Crystal, Space group, Case, Method, Electron band mass [m₀]
NaMnF3, Pm-3m, -, PBE, 0.55
HfSnGeSi3N8, "Pm, No. 6", at 6 GPa, PBEsol, 0.43
ordered MoS1.5Se0.5, -, "2D sheet, +2% in-plane biaxial strain", PBE, 0.44
ZrSi2O6, "C222, No. 21", -, LDA, 0.60